Computed values

| compound | symmetry | system | method | result |
|---|---|---|---|---|
| Ag₃Cu₂NiSn₂ intermetallic | Amm2, No. 38 | under biaxial strain of -0.75% in the (010) plane | optB88-vdW | density of states within about 0.2 eV of the Fermi energy 0.425 states/eV per atom; total energy per atom referenced to zero strain 0.627 meV atom⁻¹; ⟨σ∥⟩ (tension positive) -0.833 GPa |
| cesium potassium cadmium selenide CsKCdSe₂ | P4̄m2, No. 115 | - | LDA | c13 23.33 GPa; c33 57.29 GPa; c44 6.35 GPa; Voigt-Reuss-Hill Poisson ratio ν_VRH 0.362; vL (polycrystal) 3.084 km/s; shear sound speed (polycrystalline) 1.434 km/s |